Formula & Space group & Theory & Result & lab value \\
\hline
P2Te3 & P21/c & r²SCAN+rVV10 & density 4.97 g/cm³; energy above competing phases 125 meV/atom; cohesive energy 2.80 eV/atom & - \\
Gd6CmO12 & #148 & r2SCAN & density 8.29 g/cm³; energy above competing phases 3 meV/atom; cohesive energy 6.68 eV/atom & - \\
LuCaSi2 & #59 & r2SCAN & density 5.22 g/cm³; energy above competing phases 23 meV/atom; cohesive energy 4.64 eV/atom; states at Fermi level 0.36 per eV per atom & - \\
Pa3Cs3As2P4 & #164 & r2SCAN & density 5.93 g/cm³; energy above competing phases 5 meV/atom; cohesive energy 4.40 eV/atom & - \\
BaCu2SiTe4 & P3121 & r2SCAN & density 5.52 g/cm³; energy above competing phases 21 meV/atom; cohesive energy 3.56 eV/atom & - \\
TiSc2O5 & #14 & r2SCAN & density 3.61 g/cm³; energy above competing phases -22 meV/atom; cohesive energy 7.05 eV/atom & - \\
Mn7Ni2Al7 & P4/mmm & r2SCAN & density 5.39 g/cm³; energy above competing phases 12 meV/atom; cohesive energy 3.93 eV/atom; states at Fermi level 0.45 per eV per atom & - \\
Ta4Cu2NaO12 & #59 & r2SCAN & density 8.13 g/cm³; energy above competing phases 34 meV/atom; cohesive energy 6.50 eV/atom; states at Fermi level 0.22 per eV per atom & - \\
Na2W2O7 (sodium ditungstate) & #64 & r2SCAN & density 5.53 g/cm³; energy above competing phases -3 meV/atom; cohesive energy 5.79 eV/atom & - \\
BiHgNb6 & #63 & r2SCAN & density 9.76 g/cm³; cohesive energy 5.13 eV/atom; states at Fermi level 0.818 per eV per atom & - \\
Co8Si & #139 & r2SCAN & density 8.49 g/cm³; energy above competing phases 58 meV/atom; cohesive energy 4.77 eV/atom; states at Fermi level 0.64 per eV per atom & - \\
ScNi3 & P41212 & r2SCAN & density 7.18 g/cm³; energy above competing phases 20 meV/atom; cohesive energy 4.88 eV/atom; states at Fermi level 0.80 per eV per atom & - \\
Ta4Zr5C5N4 & #139 & r2SCAN & density 10.12 g/cm³; energy above competing phases 53 meV/atom; cohesive energy 7.77 eV/atom; states at Fermi level 0.26 per eV per atom & - \\
Mg5YSi & #129 & r2SCAN & density 2.56 g/cm³; energy above competing phases 54 meV/atom; cohesive energy 2.70 eV/atom; states at Fermi level 0.38 per eV per atom & - \\
Ca3N2 (calcium nitride) & #12 & r2SCAN & density 2.60 g/cm³; energy above competing phases 72 meV/atom; cohesive energy 4.05 eV/atom & Ca3N2 (hexagonal): density 2.63 g/cm³ (290 K) \\
Mg3Sc2N4 & P-3m1 & r2SCAN & density 3.38 g/cm³; cohesive energy 4.80 eV/atom & - \\
MnFeCo2Al4 & R-3m & r2SCAN & density 5.80 g/cm³; energy above competing phases 67 meV/atom; cohesive energy 4.31 eV/atom; states at Fermi level 0.27 per eV per atom & - \\
GaBe2GeSiN5 & #21 & r2SCAN & density 4.64 g/cm³; energy above competing phases 33 meV/atom; cohesive energy 5.26 eV/atom & - \\
alpha-quartz silica & #152 & r2SCAN & density 2.63 g/cm³; energy above competing phases -390 meV/atom; cohesive energy 6.47 eV/atom & density 2.65 g/cm³ (α-quartz (low quartz)), cohesive energy 434 kcal/mol (quartz) \\
Zr5Bi6Se16 & #12 & rev-vdW-DF2 & density 6.96 g/cm³; energy above competing phases 54 meV/atom; states at Fermi level 0.42 per eV per atom & - \\
SnPdTe & #61 & r2SCAN & density 8.14 g/cm³; energy above competing phases -56 meV/atom; cohesive energy 3.64 eV/atom; states at Fermi level 0.16 per eV per atom & - \\
vaterite-type YBO3 & C2/c & r2SCAN & density 4.50 g/cm³; energy above competing phases -83 meV/atom; cohesive energy 7.14 eV/atom & - \\
half-Heusler MgLiSb & #216 & r²SCAN+rVV10 & density 3.52 g/cm³; energy above competing phases -87 meV/atom; cohesive energy 2.76 eV/atom & - \\
Nb4S9 & #160 & r²SCAN+rVV10 & density 3.72 g/cm³; energy above competing phases 114 meV/atom; cohesive energy 5.25 eV/atom; states at Fermi level 0.60 per eV per atom & - \\
SnC2O4 (tin(II) oxalate) & #15 & r²SCAN+rVV10 & density 3.68 g/cm³; energy above competing phases 166 meV/atom; cohesive energy 5.56 eV/atom & - \\
Mg7Fe2O9 & C2/m & r²SCAN+U & density 4.13 g/cm³; energy above competing phases 10 meV/atom & - \\
Ag16Cd7Mn2Sn7Te24S6I2 & Cm & r²SCAN+rVV10 & density 5.77 g/cm³; energy above competing phases 85 meV/atom; cohesive energy 2.95 eV/atom & - \\
Li13W15N28 & C2/m & r2SCAN & density 10.11 g/cm³; energy above competing phases 42 meV/atom; cohesive energy 5.66 eV/atom; states at Fermi level 0.35 per eV per atom & - \\
Pd14Y4La & #2 & r2SCAN & density 9.55 g/cm³; energy above competing phases 42 meV/atom; cohesive energy 4.93 eV/atom; states at Fermi level 0.26 per eV per atom & - \\
Au5Ag2CuPt4 & #38 & r2SCAN & density 17.41 g/cm³; energy above competing phases 92 meV/atom; cohesive energy 4.12 eV/atom; states at Fermi level 0.42 per eV per atom & - \\
Mn2FeAl3 & P4/mmm & r2SCAN & density 5.15 g/cm³; energy above competing phases 17 meV/atom; cohesive energy 3.93 eV/atom; states at Fermi level 0.48 per eV per atom & - \\
Sn4Cu5Ni2Sb4 & #164 & r2SCAN & density 8.14 g/cm³; cohesive energy 3.50 eV/atom; states at Fermi level 0.392 per eV per atom & - \\